Calculated properties

When a (11-20)-oriented rhombohedral Ba2Ga2SrZn2 surface [R-3m] (11.2 Å thin film) is calculated with PET-OMat-S (machine-learned potential), the surface formation energy is 0.4 J/m^2.
When a (110)-oriented cubic V3W surface [Fm-3m] (8.5 Å thin film) is calculated with hybrid DFT (HSE06) (remark: doubtful: it includes the strain energy of another functional's geometry), the surface formation energy is 2.9 J/m^2.
We ran SevenNet-l3i5 (machine-learned potential) on the (110) surface of Fe5Co3Pt2 [P4/mmm] (7.7 Å film) and found that its surface formation energy is 2.7 J/m^2.
When a (0001)-oriented hexagonal Al3Rh surface [P63/mmc] (3.9 Å thin film) is calculated with DFT-PBEsol, the surface formation energy is 1.8 J/m^2.
We ran DFT-PBEsol on a (100)-oriented tetragonal BiSeY surface [P4/nmm] (8.4 Å thin film) and found that its surface formation energy is 0.5 J/m^2.
When a (010)-oriented monoclinic Se5TeY5 surface [C2/m] (8.6 Å thin film) is calculated with DFT-PBEsol, the surface formation energy is 0.5 J/m^2.
We ran rev-vdW-DF2 on the (100) surface of Nb2RuSi2 [P4/mbm] (12.1 Å film) (remark: doubtful: it includes the strain energy of another functional's geometry) and found that its surface formation energy is 2.8 J/m^2.
When the (010) surface of SrTeO4 [P2/c] (12.1 Å film) is calculated with DFT-PBEsol, the surface formation energy is 0.4 J/m^2.
We ran hybrid DFT (HSE06) on the (110) surface of Mg5Zn [P4/mmm] (8.9 Å film) (remark: doubtful: it includes the strain energy of another functional's geometry) and found that its surface formation energy is 0.7 J/m^2.
We ran DFT (r2SCAN) on the (110) surface of AgCu2Al [P4mm] (6.5 Å film) and found that its surface formation energy is 1.2 J/m^2.
When a (100)-oriented monoclinic MoTa3 surface [P21/m] (10.6 Å thin film) is calculated with DFT-PBEsol, the surface formation energy is 3.1 J/m^2.
When a (100)-oriented tetragonal Fe4Ni5Pd4 surface [I4/m] (4.7 Å thin film) is calculated with DFT-PBEsol, the surface formation energy is 2.3 J/m^2.